Computed values

DFT-r2SCAN gives the (131) face of ScNiSi2 (Cmcm) (no spin) a work function φ of 4.33 eV.
DFT-PBEsol gives the (011) face of NaPd3Si2 (Imma) a work function φ of 3.38 eV.
DFT-PBEsol gives the (211) face of Nb6GaTe (Pm-3) a work function φ of 3.85 eV.
DFT-r2SCAN gives the (112) face of WNiB2 (Pnma) (no spin) a work function φ of 5.13 eV.
DFT-PBEsol gives the (110) face of WNiIr2 (Cmcm) (no spin) a work function φ of 5.19 eV.
DFT-r2SCAN gives the (110) face of ZrCu2Cd (Fm-3m) a work function φ of 4.08 eV.
DFT-PBEsol predicts that the (111) face of Nb12AlSiSb2 (Fm-3) has a work function φ of 3.79 eV.
DFT-r2SCAN predicts that the (110) face of SrSnP (P4/nmm) has a work function φ of 3.61 eV.